Computed values

[RPBE ΔSCF on r²SCAN+rVV10 geometries] bare Mo(110) surface, surface Mo atom (bonded to 10 Mo, and to N of the adsorbate; 0.1 Å above the adsorbate-free surface's top heavy atom) beside intact adsorbed (3-aminopropyl)triethoxysilane, surface concentration Γ = 0.65 nm⁻² (remark: its lab check passed, but had no case like this): core-level Mo 3d5/2 binding energy (from the Fermi level, calibrated to one measured line) = 227.75 eV, core-level Mo 3d5/2 binding-energy shift (relative to the substrate's own line) = -0.15 eV